{"compound": "niobium molybdenum carbide NbMo2C", "space_group": "Cmcm, no. 63", "method": "HSE12s", "DOS within ~0.2 eV of E_F [states/eV per atom]": 0.476}